r2SCAN predicts that O<sub>6</sub>ScY<sub>3</sub> in Cmc2<sub>1</sub>, No. 36 has an a of 8.908 angstrom, a lattice parameter b of 10.94 angstrom and a unit cell dimension c of 5.533 angstrom.